DFT results

| Formula | Symmetry | System | Functional | Remark | Result |
|---|---|---|---|---|---|
| WTe3 | P2_1/m | - | mBEEF | - | N(E) within ~0.4 eV of EF 0.399 states/eV per atom |
| ordered PbS0.4Se0.2Te0.4 (010) | Imm2 | 9.3 Å slab | DFT-r2SCAN | - | valence band maximum below the vacuum level 4.67 eV |
| NbWMo2 | Immm | - | DFT-PBEsol | - | shear sound speed (polycrystalline) 3.097 km/s; elastic-constant Debye temperature TD 409.9 K |
| ordered Hg0.5Zn0.5S (010) | Pna2_1 | 15.9 Å slab | HISS | - | calculated lowest direct bandgap 2.573 eV |
| ScCo4Sn2Ge4 | I-42m | - | DFT-HSE06 | - | N(E) within ~0.4 eV of EF 0.336 states/eV per atom |
| Cs2CdAsH | P2_1/m | - | DFT-HSE06 | - | calculated lowest direct bandgap 2.113 eV |
| La2Zn3AlGe4 | P-4m2 | cadmium atom occupying a zinc lattice site (Cd_{Zn}) (5-fold site), doped with 8.33% cadmium | HISS | - | N(E) within ~0.4 eV of EF 0.279 states/eV per atom |
| In3O4 | I4_1/amd | tin atom occupying an indium lattice site (Sn_{In}) (4-fold site), site fraction 1/12 | rSCAN | doubtful: it includes the strain energy of another functional's geometry | ΔE_sub 0.40 eV |
| AgAl5 | P4/mmm | Sn substituting for Al (site 1 of 3), 1 in 20 | r2SCAN+SOC | doubtful | N(E) within ~0.4 eV of EF 0.329 states/eV per atom |
| alpha-gadolinium sesquisulfide (001) | - | 7.5 Å slab | HSE12 | doubtful: it includes the strain energy of another functional's geometry | specific surface energy 0.76 J/m^2 |
| Co5Ag3 | Imm2 | (100) surface, 5.3 Å film | EAM (force field) | - | specific surface energy 1.50 J/m^2 |
| RuAl8 | I4/mmm | (001) surface, 7.8 Å film | r2SCAN+SOC | doubtful | N(E) within ~0.2 eV of EF 0.323 states/eV per atom |